Simulation summary

| Formula | Symmetry | Functional | Average volume per atom [Å3/atom] |
|---|---|---|---|
| orthorhombic Au6 Sc1 Ti1 | Pmm2 | r²SCAN | 17.4 |
| La3Mg2Co | Cmmm | r²SCAN | 29.0 |